Formula & Symmetry & System & Functional & Average B–O bond length over 4 bonds to the defect B [angstrom] \\
\hline
wurtzite BeO & P63mc & B on Be's site, charge +1, C3v symmetry & HSE06 at r2SCAN's lattice & 1.505 \\